DFT results

When a Ga atom (bonded to 4 O; 3.46 Å from the defect) at interstitial H (charge +1; as a hydroxyl; nearest metals Ga at 2.3 Å, Zn at 2.6 Å, Zn at 2.6 Å, Ga at 3.0 Å and Zn at 3.3 Å) in amorphous gallium-zinc oxide (2:1 Ga:Zn) is calculated with LAK on r²SCAN geometries (remark: such values missed their lab check; a learned potential made the glass), the C_Q (e²qQ/h) of ⁷¹Ga is -23.7 MHz. When a Ga atom (bonded to 4 O at 1.83 to 1.85 Å) in amorphous gallium-zinc oxide (1:5 Ga:Zn) (defect-free, quenched sample 3) is calculated with HSE06 on r²SCAN geometries (remark: such values missed their lab check; a learned potential made the glass), the C_Q (e²qQ/h) of ⁷¹Ga is 12.1 MHz. When a Ga atom (bonded to 4 O at 1.81 to 1.87 Å) in amorphous In-Ga-Zn oxide (In:Ga:Zn = 1:2:1) (defect-free, quenched sample 5) is calculated with r²SCAN (remark: such values missed their lab check; a learned potential made the glass), the C_Q (e²qQ/h) of ⁷¹Ga is 17.5 MHz and the asymmetry parameter η of the electric field gradient tensor is 0.74. We ran r²SCAN on a Ga atom (bonded to 5 O at 1.87 to 2.23 Å) in amorphous gallium-zinc oxide (5:1 Ga:Zn) (defect-free, quenched sample 8) (remark: such values missed their lab check; a learned potential made the glass) and found that its C_Q (e²qQ/h) of ⁷¹Ga is -14.2 MHz and its asymmetry parameter η of the electric field gradient tensor is 0.61. We ran r²SCAN on a Ga atom (bonded to 4 O; 2.65 Å from the defect) at an O vacancy (charge +2; the missing O was bonded to 2 In, 1 Ga and 1 Zn; nearest metals In at 2.0 Å, Zn at 2.0 Å, In at 2.4 Å, Ga at 2.6 Å and Ga at 3.6 Å) in a-InGaZnO (In:Ga:Zn = 2:3:1) (remark: such values missed their lab check; a learned potential made the glass) and found that its C_Q (e²qQ/h) of ⁷¹Ga is 12.9 MHz and its asymmetry parameter η of the electric field gradient tensor is 0.23. We ran r²SCAN on a Ga atom (bonded to 6 O at 1.92 to 2.27 Å) in amorphous indium-gallium oxide (1:5 In:Ga) (defect-free, quenched sample 7) (remark: such values missed their lab check; a learned potential made the glass) and found that its C_Q (e²qQ/h) of ⁷¹Ga is 18.2 MHz and its asymmetry parameter η of the electric field gradient tensor is 0.35. We ran r²SCAN on a Ga atom (bonded to 4 O at 1.80 to 1.88 Å) (the higher in coupling of 2 such) in amorphous gallium-zinc oxide (1:2 Ga:Zn) (defect-free, quenched sample 3) (remark: such values missed their lab check; a learned potential made the glass) and found that its C_Q (e²qQ/h) of ⁷¹Ga is -9.5 MHz and its asymmetry parameter η of the electric field gradient tensor is 0.72. When a Ga atom (bonded to 5 O at 1.86 to 2.07 Å) in amorphous indium-gallium oxide (1:2 In:Ga) (defect-free, quenched sample 4) is calculated with r²SCAN (remark: such values missed their lab check; a learned potential made the glass; the sign means little, as η is near 1), the C_Q (e²qQ/h) of ⁷¹Ga is -26.5 MHz and the asymmetry parameter η of the electric field gradient tensor is 0.90. When a Ga atom (bonded to 4 O at 1.84 to 1.87 Å) in a-InGaZnO (In:Ga:Zn = 3:2:1) (defect-free, quenched sample 5) is calculated with HSE06 on r²SCAN geometries (remark: such values missed their lab check; a learned potential made the glass), the C_Q (e²qQ/h) of ⁷¹Ga is -15.9 MHz. We ran HSE06 on r²SCAN geometries on a Ga atom (bonded to 5 O; 3.65 Å from the defect) at interstitial H (charge -1; as H on metal; nearest metals In at 1.8 Å, In at 2.1 Å, Ga at 2.7 Å, In at 3.2 Å and Ga at 3.4 Å) in amorphous In-Ga oxide (In:Ga = 1:1) (remark: such values missed their lab check; a learned potential made the glass; usually not the lowest form at this charge; includes a lasting rearrangement of the glass) and found that its C_Q (e²qQ/h) of ⁷¹Ga is -11.4 MHz. When a Ga atom (bonded to 5 O at 1.85 to 2.06 Å) in amorphous indium-gallium oxide (2:1 In:Ga) (defect-free, quenched sample 4) is calculated with r²SCAN (remark: such values missed their lab check; a learned potential made the glass), the C_Q (e²qQ/h) of ⁷¹Ga is -9.4 MHz and the asymmetry parameter η of the electric field gradient tensor is 0.69. When a Ga atom (bonded to 4 O; to 5 O without the defect; 2.01 Å from the defect) at an O vacancy (charge +2; the missing O was bonded to 2 Ga and 1 Zn; nearest metals Ga at 2.0 Å, Ga at 2.4 Å, Zn at 2.7 Å, Ga at 3.5 Å and Ga at 3.7 Å) in amorphous gallium-zinc oxide (1:1 Ga:Zn) is calculated with r²SCAN (remark: such values missed their lab check; a learned potential made the glass), the C_Q (e²qQ/h) of ⁷¹Ga is -39.2 MHz and the asymmetry parameter η of the electric field gradient tensor is 0.53. When a Ga atom (bonded to 4 O at 1.84 to 1.87 Å) in a-InGaZnO (In:Ga:Zn = 1:1:4) (defect-free, quenched sample 5) is calculated with HSE06 on r²SCAN geometries (remark: such values missed their lab check; a learned potential made the glass; the sign means little, as η is near 1), the C_Q (e²qQ/h) of ⁷¹Ga is 4.8 MHz. When a Ga atom (bonded to 5 O; 3.58 Å from the defect) at an O vacancy holding one H (charge +1; as H on metal; the missing O was bonded to 3 Ga; nearest metals Ga at 1.9 Å, Ga at 2.0 Å, Ga at 2.4 Å, Ga at 2.8 Å and Ga at 3.6 Å) in a-Ga2O3 is calculated with LAK on r²SCAN geometries (remark: such values missed their lab check; a learned potential made the glass; the sign means little, as η is near 1), the C_Q (e²qQ/h) of ⁷¹Ga is 19.8 MHz. When a Ga atom (bonded to 4 O; 3.55 Å from the defect) (the higher in coupling of 2 such) at an O vacancy with one H 2.2 Å away (charge -1; as H on metal; the missing O was bonded to 2 In and 1 Zn; the metals nearest to the vacant site are Zn at 1.7 Å, In at 2.0 Å, In at 2.4 Å, Zn at 2.9 Å and Ga at 3.5 Å) in a-InGaZnO (In:Ga:Zn = 2:1:2) is calculated with HSE06 on r²SCAN geometries (remark: such values missed their lab check; a learned potential made the glass; metals trap two of the electrons, and in HSE06 such forms are almost never as stable as charge +1), the C_Q (e²qQ/h) of ⁷¹Ga is 22.4 MHz. We ran HSE06 on r²SCAN geometries on a Ga atom (bonded to 4 O; 3.85 Å from the defect) at interstitial H (charge +1; as a hydroxyl; nearest metals Ga at 2.3 Å, Zn at 2.3 Å, Ga at 2.4 Å, Ga at 2.5 Å and In at 2.8 Å) in amorphous In-Ga-Zn oxide (In:Ga:Zn = 1:4:1) (remark: such values missed their lab check; a learned potential made the glass; the sign means little, as η is near 1) and found that its C_Q (e²qQ/h) of ⁷¹Ga is 17.9 MHz. We ran r²SCAN on a Ga atom (bonded to 4 O at 1.82 to 1.92 Å) in amorphous indium-gallium oxide (3:1 In:Ga) (defect-free, quenched sample 5) (remark: such values missed their lab check; a learned potential made the glass) and found that its C_Q (e²qQ/h) of ⁷¹Ga is 21.7 MHz and its asymmetry parameter η of the electric field gradient tensor is 0.39. We ran LAK on r²SCAN geometries on a Ga atom (bonded to 4 O; 3.53 Å from the defect) at an O vacancy holding one H (charge -1; as H on metal; the missing O was bonded to 3 In; nearest metals In at 1.7 Å, In at 1.8 Å, In at 2.2 Å, Zn at 3.1 Å and In at 3.2 Å) in amorphous InGaZnO4 (remark: such values missed their lab check; a learned potential made the glass; it may ionize in a larger cell; metals trap two of the electrons, and in HSE06 such forms are almost never as stable as charge +1) and found that its C_Q (e²qQ/h) of ⁷¹Ga is 14.1 MHz. We ran r²SCAN on a Ga atom (bonded to 4 O; 2.86 Å from the defect) at interstitial H (charge -1; as H on metal; nearest metals Zn at 1.7 Å, Zn at 1.7 Å, Ga at 2.9 Å, Zn at 3.1 Å and Ga at 3.4 Å) in a-InGaZnO (In:Ga:Zn = 1:3:6) (remark: such values missed their lab check; a learned potential made the glass; usually not the lowest form at this charge) and found that its C_Q (e²qQ/h) of ⁷¹Ga is -26.5 MHz and its asymmetry parameter η of the electric field gradient tensor is 0.43. We ran HSE06 on r²SCAN geometries on a Ga atom (bonded to 4 O; 3.89 Å from the defect) (the lower in coupling of 2 such) at an O vacancy holding one H (charge +1; as H on metal; the missing O was bonded to 1 In and 2 Zn; nearest metals Zn at 1.9 Å, Zn at 1.9 Å, In at 2.8 Å, Ga at 3.2 Å and Ga at 3.4 Å) in a-InGaZnO (In:Ga:Zn = 1:1:2) (remark: such values missed their lab check; a learned potential made the glass; the sign means little, as η is near 1) and found that its C_Q (e²qQ/h) of ⁷¹Ga is -19.1 MHz. We ran HSE06 on r²SCAN geometries on a Ga atom (bonded to 4 O; 2.97 Å from the defect) at an O vacancy holding one H (charge +1; as H on metal; the missing O was bonded to 3 In and 1 Zn; nearest metals In at 2.0 Å, Zn at 2.0 Å, In at 2.3 Å, In at 2.4 Å and Ga at 3.2 Å) in amorphous In-Ga-Zn oxide (In:Ga:Zn = 2:1:1) (remark: such values missed their lab check; a learned potential made the glass; the sign means little, as η is near 1) and found that its C_Q (e²qQ/h) of ⁷¹Ga is -15.4 MHz.